{"compound": "double perovskite La₂FeIrO₆", "method": "r²SCAN", "spin polarisation of a current along its best direction [%]": 0.0, "largest altermagnetic splitting [eV]": 0.00, "mean altermagnetic splitting [eV]": 0.000, "lead of the best altermagnetic order over the best other [meV per magnetic atom]": -25.4}
{"compound": "BaNdFe₂O₅", "space_group": "P4/mmm", "method": "r2SCAN+U", "spin polarisation of a current along its best direction [%]": 0.0, "largest altermagnetic splitting [eV]": 0.00, "mean altermagnetic splitting [eV]": 0.000}
{"compound": "MgMn₂GeN", "space_group": "P4/mmm", "method": "r²SCAN", "spin polarisation of a current along its best direction [%]": 26, "largest altermagnetic splitting [eV]": 1.87, "mean altermagnetic splitting [eV]": 0.539, "lead of the best altermagnetic order over the best other [meV per magnetic atom]": 50.9}
{"compound": "VO₂", "space_group": "Pca2₁", "method": "r2SCAN+U", "spin polarisation of a current along its best direction [%]": 0.0, "largest altermagnetic splitting [eV]": 0.00, "mean altermagnetic splitting [eV]": 0.000, "lead of the best altermagnetic order over the best other [meV per magnetic atom]": -74.0}
{"compound": "MnThTe₃", "space_group": "Cmcm", "method": "r2SCAN+rVV10", "spin polarisation of a current along its best direction [%]": 0.0, "largest altermagnetic splitting [eV]": 0.00, "mean altermagnetic splitting [eV]": 0.000, "lead of the best altermagnetic order over the best other [meV per magnetic atom]": -1.9}
{"compound": "SrMoF₄", "space_group": "I4/mcm", "method": "r2SCAN+U", "spin polarisation of a current along its best direction [%]": 0.0, "largest altermagnetic splitting [eV]": 0.00, "mean altermagnetic splitting [eV]": 0.000, "lead of the best altermagnetic order over the best other [meV per magnetic atom]": -15.7}
{"compound": "PbMnO₄", "space_group": "I4₁md", "method": "r2SCAN+U", "spin polarisation of a current along its best direction [%]": 0.0, "largest altermagnetic splitting [eV]": 0.00, "mean altermagnetic splitting [eV]": 0.000, "lead of the best altermagnetic order over the best other [meV per magnetic atom]": -2.8}
{"compound": "Na₂VS₂F", "space_group": "P-3m1", "method": "r²SCAN", "spin polarisation of a current along its best direction [%]": 0.0, "largest altermagnetic splitting [eV]": 0.00, "mean altermagnetic splitting [eV]": 0.000}
{"compound": "double perovskite Sr₂ScReO₆", "method": "r²SCAN", "spin polarisation of a current along its best direction [%]": 0.0, "largest altermagnetic splitting [eV]": 0.00, "mean altermagnetic splitting [eV]": 0.000, "lead of the best altermagnetic order over the best other [meV per magnetic atom]": -42.4}
{"compound": "Sr₂FeRuO₆", "space_group": "P4/mbm", "method": "r²SCAN", "spin polarisation of a current along its best direction [%]": 0.0, "largest altermagnetic splitting [eV]": 0.00, "mean altermagnetic splitting [eV]": 0.000, "lead of the best altermagnetic order over the best other [meV per magnetic atom]": -13.3}
{"compound": "Li3MnFe2F12", "space_group": "P21212", "method": "r2SCAN+U", "spin polarisation of a current along its best direction [%]": 0.0, "largest altermagnetic splitting [eV]": 0.00, "mean altermagnetic splitting [eV]": 0.000, "lead of the best altermagnetic order over the best other [meV per magnetic atom]": -1.6}
{"compound": "SrLaMnWO6", "space_group": "I-4", "method": "r2SCAN+U", "spin polarisation of a current along its best direction [%]": 0.0, "largest altermagnetic splitting [eV]": 0.00, "mean altermagnetic splitting [eV]": 0.000}
{"compound": "BaMn₂Sb₂", "space_group": "I4/mmm", "method": "r²SCAN", "spin polarisation of a current along its best direction [%]": 0.0, "largest altermagnetic splitting [eV]": 0.00, "mean altermagnetic splitting [eV]": 0.000}
{"compound": "FeMoO₄", "space_group": "P-1", "method": "r2SCAN+U", "spin polarisation of a current along its best direction [%]": 0.0, "largest altermagnetic splitting [eV]": 0.00, "mean altermagnetic splitting [eV]": 0.000, "lead of the best altermagnetic order over the best other [meV per magnetic atom]": 0.0}
{"compound": "TiRuO4", "space_group": "I41md", "method": "r²SCAN", "spin polarisation of a current along its best direction [%]": 16, "largest altermagnetic splitting [eV]": 0.66, "mean altermagnetic splitting [eV]": 0.215, "lead of the best altermagnetic order over the best other [meV per magnetic atom]": 63.0}
{"compound": "LiSc2Cl6", "space_group": "P42/mnm", "method": "r²SCAN", "spin polarisation of a current along its best direction [%]": 0.0, "largest altermagnetic splitting [eV]": 0.00, "mean altermagnetic splitting [eV]": 0.000, "lead of the best altermagnetic order over the best other [meV per magnetic atom]": -1.6}